Q: What does r²SCAN+rVV10 give for a Pt adatom on Cu(110)?
A: The d_TS(ad–Cu), shortest, lowest-barrier hop is 2.38 angstrom, the vertical distance above the clean surface's outermost atom at the saddle of the minimum-barrier hop is 1.15 angstrom, the Bader charge at the saddle point of the lowest-barrier hop is -0.59 e and the magnitude of the adatom's Hirshfeld magnetic moment (spin only) at the easiest hop's transition state is 0.00 μ_B.